Crystal & Symmetry & Case & Functional & Remark & Result & experiment \\
\hline
orthorhombic ordered Hf0.5Zr0.5N (001) & #59 & 16.3 Å thick film & HSE06 hybrid DFT & doubtful: it includes the strain energy of another functional's geometry & E_surf 2.12 J m⁻² & - \\
hexagonal Y3NiAlS7 & #173 & As incorporated on the S sublattice (site 3 of 3), 1/14 substitution & SCAN+rVV10 & doubtful: it includes the strain energy of another functional's geometry & substitution energy 2.38 eV & - \\
cubic NbRu2Al & #225 & Ge incorporated on the Al sublattice, 1/8 substitution & PET-MAD-S 1.6 (machine-learned potential) & - & substitution energy 1.12 eV & - \\
monoclinic KGdPdO3 & #12 & neutral O vacancy (next to 1 Pd), 36-atom cell, chemical potentials of the pure elements & r2SCAN meta-GGA & doubtful: it includes the strain energy of another functional's geometry & formation energy E_f 3.55 eV & - \\
CsHg2GaSe4 & - & (001) slab, approximately 9 Å thick, indexed in the ordered unit cell, with Cu on the outermost Hg sites & DFT (PBEsol) & - & net magnetic moment μ 0.12 Bohr magnetons per atom & - \\
LaYAuSi3 & Fmmm & neutral Si interstitial, 24-atom cell, from the pure elements & r2SCAN meta-GGA & - & formation energy E_f 2.58 eV & - \\
trigonal NiPtBi2 (11-20) & #164 & 6.4 Å thick film & r2SCAN+rVV10 & - & calculated band-gap energy 0.00 eV & - \\
RaCoN3 & C2/m & - & DFT (PBEsol) & - & bulk elastic modulus 43 GPa & - \\
orthorhombic Co2Ga3Sn & #42 & - & PET-OMat-S (machine-learned potential) & - & bulk elastic modulus 94 GPa & - \\
chalcopyrite CuGaS2 & - & Zr incorporated on the Cu sublattice, 1/8 substitution & HSE06 hybrid DFT & doubtful & total spin moment per cell 1 Bohr magnetons & - \\
perovskite YScO3 & - & Ti incorporated on the Sc sublattice, 1/8 substitution & CAM-B3LYP & doubtful & calculated widest gap in the density of states around EF 6.184 eV & YScO3 (phase not stated): band gap = 5.8 eV (film, co-sputtered on Ge) \\
hcp Ag & P63/mmc & Mn substituting for Ag, 1 in 36 & DFT (PBEsol) & doubtful & substitution energy 0.77 eV & - \\
monoclinic YScN2 & #12 & C incorporated on the N sublattice (next to 5 Sc and 1 Y), 1/16 substitution & HSE06 hybrid DFT & - & calculated widest gap in the density of states around EF 0.618 eV; calculated HOMO-LUMO gap 0.000 eV & - \\
tetragonal ScAl2Si (100) & #119 & 9.7 Å thick film & r2SCAN meta-GGA & - & E_surf 1.31 J m⁻² & - \\
monoclinic LuVO4 & #15 & Re incorporated on the Lu sublattice, 1/4 substitution & DFT (PBEsol) & doubtful: two programs disagree under PBEsol & maximum spin magnetic moment on a single atom 1.148 Bohr magnetons & - \\
triclinic TiMo3Se3Te5 & #1 & - & HSE06 hybrid DFT & doubtful: the average over energy may be far from the value at the Fermi level itself, and can even change the other way & DOS within ~0.4 eV of EF 0.300 states/eV per atom & - \\
La2Rh4Ge3Si & P-4m2 & neutral La vacancy, 30-atom cell & r2SCAN meta-GGA & - & average outward movement of the atoms coordinating the defect site -0.029 Å; maximum displacement of a host atom from its unrelaxed position 0.092 Å & - \\
orthorhombic ordered Cd0.6Hg0.4Se0.2Te0.8 (100) & #44 & 6.8 Å thick film & r2SCAN meta-GGA & - & calculated minimum vertical band gap 1.321 eV & - \\
Li2PdBr6 & P-31m & neutral H interstitial, 27-atom cell, from the pure elements & PET-OMat-S+D3(BJ) (machine-learned potential) & - & formation energy E_f 0.13 eV & - \\
monoclinic Pt2Ag & #10 & - & r2SCAN-L & - & DOS within ~0.4 eV of EF 0.912 states/eV per atom & - \\
rhombohedral ordered PbS0.5Te0.5 & #160 & - & HSE06 hybrid DFT & - & calculated minimum vertical band gap 1.934 eV & - \\
trigonal TaNbC (11-20) & #156 & 6.2 Å thick film & DFT-LDA & - & DOS within ~0.2 eV of EF 0.925 states/eV per atom & - \\
tetragonal MnNi5P & #123 & Cu incorporated on the Ni sublattice (11-fold site), 1/20 substitution & DFT (PBEsol) & - & DOS within ~0.4 eV of EF 0.563 states/eV per atom; spin polarization near EF 35.05 %; total spin moment per cell 17.6 Bohr magnetons; maximum spin magnetic moment on a single atom 3.384 Bohr magnetons & - \\
monoclinic ordered Sn0.5Ge0.5Se0.625Te0.375 & #6 & - & r2SCAN-L & - & harmonic average of the effective mass of holes over crystal directions 0.387 mₑ & - \\